Computed values

Calculations on RhPd (space group R-3m) with vdW-DF2 yield a (ρλ)_ab of 4.670 10⁻¹⁶ Ω m² and a bulk resistivity × MFP, c direction of 4.691 10⁻¹⁶ Ω m².

With r2SCAN meta-GGA, we obtain for TiNbC (space group R3m, No. 160) a (ρλ)_ab of 11.73 10⁻¹⁶ Ω m² and a bulk resistivity × MFP, c direction of 8.242 10⁻¹⁶ Ω m².

Calculations on LaAgCuZn3 (space group P-6m2, No. 187) with GGA-PBEsol yield a (ρλ)_ab of 13.16 10⁻¹⁶ Ω m², a bulk resistivity × MFP, c direction of 11.99 10⁻¹⁶ Ω m², a polycrystalline Poisson's ratio ν (Hill average) of 0.305, a polycrystalline longitudinal sound velocity of 4.313 km/s, a polycrystalline transverse sound velocity of 2.285 km/s and an elastic Debye temperature θD of 292.5 K.

With r2SCAN+SOC, we obtain for Pt (space group Fm-3m) (+1.5% biaxial strain in the (111) plane) a (ρλ)_ab of 4.735 10⁻¹⁶ Ω m², a bulk resistivity × MFP, c direction of 3.917 10⁻¹⁶ Ω m², an elastic strain energy of 5.914 meV/atom and an average in-plane stress (tensile positive) of 4.137 GPa.

With BEEF-vdW, we obtain for HfNiAg (space group I4mm, No. 107) a (ρλ)_ab of 14.15 10⁻¹⁶ Ω m² and a bulk resistivity × MFP, c direction of 19.54 10⁻¹⁶ Ω m².

Calculations on SiAs (silicon monoarsenide) (space group I4mm, No. 107) (on the lattice of GeAs) with r2SCAN meta-GGA yield a (ρλ)_ab of 8.529 10⁻¹⁶ Ω m² and a bulk resistivity × MFP, c direction of 86.90 10⁻¹⁶ Ω m².

Calculations on Zr2Au2GaAl (space group P-6m2, No. 187) with GGA-PBEsol yield a (ρλ)_ab of 28.82 10⁻¹⁶ Ω m², a bulk resistivity × MFP, c direction of 4.912 10⁻¹⁶ Ω m², a polycrystalline Poisson's ratio ν (Hill average) of 0.312, a polycrystalline longitudinal sound velocity of 4.546 km/s, a polycrystalline transverse sound velocity of 2.375 km/s and an elastic Debye temperature θD of 302.9 K.

With r2SCAN meta-GGA, we obtain for ScZrLiZn (space group P4mm, No. 99) a (ρλ)_ab of 24.13 10⁻¹⁶ Ω m² and a bulk resistivity × MFP, c direction of 24.05 10⁻¹⁶ Ω m².